First-principles data

Y3Sc2Cu3 (Immm, #71); DFT-r2SCAN; resistivity rise at 300 K 0.35 % per K; resistivity at 77 K 9.6 μΩ cm; resistivity of 8nm wire along best of three axes at 300 K 56 μΩ cm; current weighted mean free path at 300 K 3.2 nm; Drude lifetime at 300 K 7.8 fs; electronic thermal conductivity by Wiedemann Franz at 300 K 14 W/(m K)
Heusler LiNi2Ge; DFT-r2SCAN; resistivity rise at 300 K 0.36 % per K; resistivity at 77 K 1.6 μΩ cm; resistivity of 8nm wire along best of three axes at 300 K 20 μΩ cm; current weighted mean free path at 300 K 10 nm; Drude lifetime at 300 K 12 fs; electronic thermal conductivity by Wiedemann Franz at 300 K 77 W/(m K)
Hf2ZrN2 (R-3m, #166); PBEsol + spin-orbit coupling; resistivity rise at 300 K 0.42 % per K; resistivity at 77 K 5.2 μΩ cm; resistivity of 8nm wire along best of three axes at 300 K 47 μΩ cm; current weighted mean free path at 300 K 5.4 nm; Drude lifetime at 300 K 13 fs; electronic thermal conductivity by Wiedemann Franz at 300 K 17 W/(m K)
BaGe6 (Cmcm, #63); DFT-r2SCAN; resistivity rise at 300 K 0.35 % per K; resistivity at 77 K 8.2 μΩ cm; resistivity of 8nm wire along best of three axes at 300 K 19 μΩ cm; current weighted mean free path at 300 K 4.8 nm; Drude lifetime at 300 K 5.9 fs; electronic thermal conductivity by Wiedemann Franz at 300 K 18 W/(m K)